We ran PBEsol on AlGa2In2P5 (C222) (remark: doubtful: it relaxed to a cell whose proportions differ from the given one's by over 8%) and found that its energy of formation is -0.34 eV per atom.